r2SCAN+D3(BJ) run on HfVBr6 (space group #162) finished: largest local spin magnetic moment μ_spin = 2.547 Bohr magnetons
DFT (r2SCAN) run on Ag2Cu3Al2 (space group C2/m), -3% uniaxial strain along [001], other dimensions held (remark: without LO-TO splitting) finished: ω_max(Γ) = 292 1/cm
BEEF-vdW run on LaScZn2 (space group #123) finished: E_form = -0.33 eV per atom
hybrid DFT (HSE06) run on niobium gallium carbide MAX phase (space group #194), ε_biax = +1.5% in the (0001) plane, all other strains zero finished: electronic DOS in a window of about ±0.2 eV centered on the Fermi energy = 0.353 states/eV per atom, strain-induced change in total energy = 8.289 meV per atom, half-trace of the in-plane stress tensor (compression negative) = 5.691 GPa
DFT (LDA) run on Sc2ZrPd2Pt (space group #71) finished: electronic DOS in a window of about ±0.4 eV centered on the Fermi energy = 0.590 states/eV per atom
DFT (r2SCAN) run on stannite Ag2CoSnS4, (100)-plane biaxial strain: -1.6% finished: volume = 22.3 Å^3/atom
HSE03 run on VRu2Zn (space group #123), ε_[110] = -1.5%, uniaxial finished: theoretical bandgap energy = 0.00 eV
DFT (LDA) run on CsKH2Br4 (space group I422) finished: E_form = -1.32 eV per atom